DFT results

[r2SCAN+rVV10 shifted to the HSE06 gap] trigonal CeLi2Br6 (P-31m): refractive index at long wavelengths = 1.99, electronic permittivity = 3.96, refractive index at 589 nm = 2.13, birefringence at long wavelengths = 0.063, birefringence at 589 nm = 0.092, onset of direct absorption at 1 per μm = 2.82 eV